{"formula": "amorphous WO3 with 4.1 OH per nm² (a model of tungsten's native oxide)", "case": "inhibitor layer of acetic acid (bound by AcOH + OH* → C2H3O2* + H2O), 1.46 nm² cell", "xc": "r2SCAN+rVV10", "remark": "this method missed its lab check on layers' densities and losses; another form might fill its gaps; one patch of a glass that a learned potential made", "saturation uptake per unit area, until sites run out or further molecules gain over 0.5 eV less than the first [molecules per nm²]": 3.4}
{"formula": "interstitial O at the coincidence interface of tetragonal MoSi2(110) with TiN(001)", "case": "solute at its lowest-energy site, one per 1.06 nm², with TiN strained 2.7% and -3.8% to fit a 6:12 surface-cell match at 1.7° rotation", "xc": "r2SCAN meta-GGA", "remark": "an idealized interface, with no sites tried inside the TiN", "shortest O-Si distance from the solute [Å]": 1.74, "shortest O-Ti distance from the solute [Å]": 2.12, "shortest O-Mo distance from the solute [Å]": 2.37, "q_Bader of the O solute [e]": -1.64, "volume of the Voronoi polyhedron around the O solute [Å^3]": 10.3}
{"formula": "GaN", "case": "B_Ga–O_N, charge +1, atom: B with 3 N at 1.53 to 1.54 Å, part of the defect", "xc": "r2SCAN ΔSCF", "remark": "such values missed their lab check, which had only other elements", "B 1s XPS chemical shift vs. B on the Ga site (q = 0) [eV]": 0.44, "initial-state term of ΔE_B(B 1s) (reference: B on the Ga site, defect charge 0) [eV]": 0.37, "final-state contribution to the B 1s core-level shift relative to B on the Ga site in charge state 0 [eV]": 0.07}
{"formula": "polar orthorhombic HfO2 (space group Pca2_1) with 6.25% of the cations replaced by In and 6.25% by Nb", "case": "no applied stress, one SQS realization with cell contents Hf28In2Nb2O64", "xc": "r2SCAN+rVV10", "cell volume divided by the number of cation sites [Å^3]": 33.10, "average anion off-centring along the polar direction, relative to the fluorite sites [Å]": 0.286}
{"formula": "hydroxylated hexagonal La2O3(0001), with 10.0 OH per nm²", "case": "etch step *La + *OH + HBr(g) → *La-Br + H2O(g) (HBr turning OH into H2O), in-plane supercell area: 1.20 nm2", "xc": "r2SCAN+rVV10", "remark": "not checked against measurements; a better way to the gas may need less; a higher saddle may lie on the way; a lower path may exist; the saddle covers only a later part of the step; the saddle may be that of another motion; the surface has many forms, and lower ones may exist; the surface is metastable, as it has a lower form", "max_(i<j) (E_j − E_i) along the reaction path, including desorption [eV]": 0.96}
{"formula": "a-In–Ga–Zn–O with cation ratio In:Ga:Zn = 4:1:1", "case": "O atom (bonded to 4 In; 2.87 Å from the defect) at an O vacancy (charge +2; the missing O was bonded to 3 In and 1 Zn; nearest metals Zn at 2.1 Å, In at 2.4 Å, In at 2.7 Å, In at 2.8 Å and Ga at 3.2 Å)", "xc": "r2SCAN meta-GGA", "remark": "not checked against measurements; a learned potential made the glass; includes a lasting rearrangement of the glass; without the cell's charged background, about 0.2 eV higher per unit of positive charge; with the core hole its sign may differ", "O 1s BE shift (initial state only) vs. mean O BE of the defect-free film [eV]": -0.04, "initial-state chemical shift of the O 1s XPS binding energy from the same atom's defect-free value [eV]": 0.19}
{"formula": "bond cleavage in adsorbed C2H5 yielding CH3CH* + H* on the Mo/Si termination of tetragonal MoSi2(110)", "xc": "r2SCAN+rVV10//rev-vdW-DF2", "remark": "not checked against measurements", "energy of reaction with all species adsorbed separately [eV]": -0.11}
{"formula": "I-adsorbed RuAl(110) (θ = 8.0 I/nm², initially adsorbate-free surface)", "case": "in-plane supercell area: 1.00 nm2", "xc": "rev-vdW-DF2//r2SCAN+rVV10", "remark": "r2SCAN+rVV10 missed its lab check on level shifts; r2SCAN+rVV10's magnetism here may be an artefact", "work function [eV]": 4.24, "ΔWF vs. unmodified surface [eV]": -0.69}